{"compound": "tetragonal molybdenum disilicide (MoSi2)", "space_group": "No. 139", "system": "0.2 at.% excess Si", "method": "r2SCAN + dilute-defect thermodynamics", "remark": "this method missed its lab check on diffusion in compounds; may not be converged with the cell's size", "effective activation energy for Si-vacancy-mediated diffusion in the basal plane at 300 °C (formation + migration) [eV]": 4.15, "effective activation energy of diffusion perpendicular to the c axis at 300 °C, Si interstitial mechanism, formation and migration included [eV]": 4.23}